First-principles data

We ran WC on a Sb atom occupying a Cu lattice site (Sb(Cu)) in T′-La2CuO4 (No. 139) (1 in 5) (remark: doubtful: the average over energy may be far from the value at the Fermi level itself, and can even change the other way) and found that its electronic density of states near the Fermi level (within about 0.4 eV) is 0.121 states/eV per atom.